First-principles data

InSbSeTe2 (R3m, #160) by PET-MAD-S 1.6+D3(BJ) (machine-learned potential) => frequency of the lowest Γ-point optical mode (negative values denote imaginary frequencies) 37.02 cm-1